We ran r²SCAN ΔSCF on a metal with a share of the trapped electrons at interstitial H (charge -1; with two electrons trapped on metals) in low-density amorphous InGaZnO₄ (5.24 g/cm³) (remark: not checked against measurements; a learned potential made the glass; without the cell's charged background, about 0.2 eV higher per unit of positive charge; some sites may ionize in a larger cell; most sites include a lasting rearrangement of the glass; most sites are probably less stable than at charge +1) and found that its core-level Zn 2p binding-energy shift (relative to its element's mean in the defect-free film, mean over 4 sites where that is Zn) is 0.12 eV, its core-level Zn 2p binding-energy shift (relative to its element's mean in the defect-free film, lowest of 4 sites where that is Zn) is -0.19 eV and its core-level Zn 2p binding-energy shift (relative to its element's mean in the defect-free film, highest of 4 sites where that is Zn) is 0.64 eV.